Computed values

Calculations on a (001)-oriented BiPO<sub>4</sub> surface (Cmcm) (7.2 Å film) with DFT (PBEsol) yield a specific surface energy of 0.36 J/m2.
With PET-OMAD-S (machine-learned potential), we obtain for a (11-20)-oriented ordered Mg<sub>0.5</sub>Cd<sub>0.5</sub>Se surface (P3m1) (6.4 Å film) a specific surface energy of 0.40 J/m2.
With DFT (PBEsol), we obtain for a (010)-oriented Sr<sub>2</sub>LiGe<sub>3</sub> surface (Pnnm) (17.6 Å film) a specific surface energy of 0.42 J/m2.
With DFT (PBEsol), we obtain for a (11-20)-oriented Ga<sub>2</sub>InP<sub>2</sub>Sb surface (P3m1) (6.1 Å film) a specific surface energy of 0.50 J/m2.
Calculations on a (010)-oriented NiFeB surface (Ima2) (10.0 Å film) with PET-OMat-S (machine-learned potential) yield a specific surface energy of 2.85 J/m2.
Calculations on a (110)-oriented rock-salt ZrN surface (Fm-3m) (6.4 Å film) with PET-MAD-S 1.6 (machine-learned potential) yield a specific surface energy of 2.82 J/m2.
With PET-OMat-S (machine-learned potential), we obtain for a (001)-oriented Cu<sub>2</sub>Co surface (I4/mmm) (22.0 Å film) a specific surface energy of 1.59 J/m2.
With DFT (PBE), we obtain for a (100)-oriented WTiO<sub>5</sub> surface (Pmn2<sub>1</sub>) (9.4 Å film) (remark: doubtful: it includes the strain energy of another functional's geometry) a specific surface energy of 0.70 J/m2.
With MACE-MPA-0 (machine-learned potential), we obtain for a (110)-oriented c-BP surface (6.4 Å film) a specific surface energy of 1.70 J/m2.
Calculations on a (111)-oriented Ag surface (4.8 Å film) with RPBE yield a specific surface energy of 0.56 J/m2. When Ag (Fm-3m) is measured, the mean surface energy is 1.14 J/m² (crystal-vapour).
Calculations on a (11-20)-oriented BiNaTe<sub>2</sub> surface (R-3m) (9.0 Å film) with r2SCAN meta-GGA (remark: doubtful: it includes the strain energy of another functional's geometry) yield a specific surface energy of 0.32 J/m2.
Calculations on a (100)-oriented NiPtCo surface (Imm2) (5.3 Å film) with EAM (force field) yield a specific surface energy of 2.60 J/m2.
Calculations on a (100)-oriented Cd<sub>4</sub>MgSe<sub>2</sub>Te<sub>3</sub> surface (I-4m2) (4.5 Å film) with MACE-MPA-0 (machine-learned potential) yield a specific surface energy of 0.19 J/m2.
Calculations on the (010) surface of Hf2Ta3C5 (Immm) (6.8 Å film) with WC (remark: doubtful: it includes the strain energy of another functional's geometry) yield a specific surface energy of 1.85 J/m2.
With revPBE, we obtain for a (110)-oriented Heusler SnNi<sub>2</sub>Mg surface (8.7 Å film) (remark: doubtful: it includes the strain energy of another functional's geometry) a specific surface energy of 0.86 J/m2.
With r2SCAN meta-GGA, we obtain for a (0001)-oriented hexagonal Rb<sub>3</sub>As surface (10.9 Å film) a specific surface energy of 0.20 J/m2.
Calculations on the (11-20) surface of H2Cd2O2BrCl (P3m1) (7.4 Å film) with DFT (PBEsol) yield a specific surface energy of 0.34 J/m2.
Calculations on a (11-20)-oriented NbZrHfN<sub>3</sub> surface (P3m1) (9.5 Å film) with DFT (PBEsol) yield a specific surface energy of 2.72 J/m2.
With PET-MAD-S 1.6+D3(BJ) (machine-learned potential), we obtain for the (11-20) surface of CaGa2P2 (P63/mmc) (5.8 Å film) a specific surface energy of 1.17 J/m2.
With r2SCAN meta-GGA, we obtain for the (100) surface of SrSnP (P4/nmm) (6.5 Å film) (remark: doubtful: it includes the strain energy of another functional's geometry) a specific surface energy of 0.74 J/m2.
With DFT (PBEsol), we obtain for a (0001)-oriented β-Si<sub>3</sub>N<sub>4</sub> surface (4.4 Å film) (remark: doubtful: it includes the strain energy of another functional's geometry) a specific surface energy of 3.04 J/m2. Experimentally, Si3N4 (phase not stated) has a mean surface energy of 1.8 J/m² (clean powder).
Calculations on a (11-20)-oriented TlErSeTe surface (R3m) (4.3 Å film) with r2SCAN meta-GGA (remark: doubtful: it includes the strain energy of another functional's geometry) yield a specific surface energy of 0.39 J/m2.
With DFT (PBE), we obtain for a (100)-oriented ordered PdGe<sub>0.5</sub>Si<sub>0.5</sub> surface (Pmn2<sub>1</sub>) (6.9 Å film) a specific surface energy of 1.15 J/m2.
Calculations on a (010)-oriented In<sub>2</sub>Cu<sub>3</sub>ScO<sub>6</sub> surface (C2/m) (4.9 Å film) with r²SCAN+D3(BJ)-ATM yield a specific surface energy of 1.25 J/m2.